Formula	Space group	Case	Functional	Remark	Defect formation energy [eV]
Fe2CuGe2	Pmma, orthorhombic	neutral point defect V_Cu, 30-atom cell, from the pure elements	DFT-PBEsol	doubtful	0.71
MgZnGa4O8	R3m	neutral Ga-on-Mg antisite, 56-atom cell, from the pure elements	DFT-PBEsol	-	2.81
CoMg13	C2/m, monoclinic	neutral point defect V_Mg (site 1 of 5), 28-atom cell, Mg-rich	DFT-HSE06	doubtful: it includes the strain energy of another functional's geometry	0.62
ZrSSe	P2/m, monoclinic	neutral point defect S_Se, 24-atom cell, from the pure elements	r²SCAN+D3(BJ)	-	-0.46
Zr3S2Se4	-	neutral Se vacancy (site 2 of 2) in a sheet, 27-atom cell, from the pure elements	rev-vdW-DF2	doubtful: it includes the strain energy of another functional's geometry	2.78
Cr3V2	I4/mmm, tetragonal	neutral point defect Cr_V, 25-atom cell, V-rich	MACE-MPA-0 (machine-learned potential)	-	0.36
TlHgInCl6	P312	neutral Cl interstitial, 27-atom cell, from the pure elements	MACE-MPA-0 (machine-learned potential)	-	0.47
InPd2Th2	P4/mbm, tetragonal	neutral point defect Th_Pd, 30-atom cell, from the pure elements	DFT-PBEsol	-	3.73
V3NbTa2N6	P-6, hexagonal	neutral point defect v_N, 36-atom cell, from the pure elements	DFT-PBEsol	-	3.50
Ga2Al6N7P	P3m1	neutral N vacancy (site 6 of 7), 48-atom cell, from the pure elements	DFT-r2SCAN	-	5.72
ordered Ga0.8Al0.2P0.6As0.4	Cm, monoclinic	neutral point defect V_Ga (site 4 of 4), 30-atom cell, from the pure elements	DFT-PBEsol	-	4.12
ordered Sc0.4In0.4Ga0.2N	R-3m, rhombohedral	neutral point defect V_Sc, 30-atom cell, from the pure elements	DFT-r2SCAN	-	9.40
GeSi4C2	Cm, monoclinic	neutral point defect V_Si (site 4 of 8), 42-atom cell, from the pure elements	DFT (LDA)	doubtful: it includes the strain energy of another functional's geometry	0.42
TiRh5As	P4/mmm	neutral As vacancy, 28-atom cell, from the pure elements	PET-OMAD-S (machine-learned potential)	-	3.68
Sn4AgAuCo2	P2/m, monoclinic	neutral point defect Co_Sn (next to 2 Ag, 1 Au, 3 Co and 3 Sn), 32-atom cell, from the pure elements	DFT-PBEsol	-	2.07
FeAl2	Fddd	neutral Fe vacancy, 48-atom cell, Fe-rich	LAK	doubtful: it includes the strain energy of another functional's geometry	1.66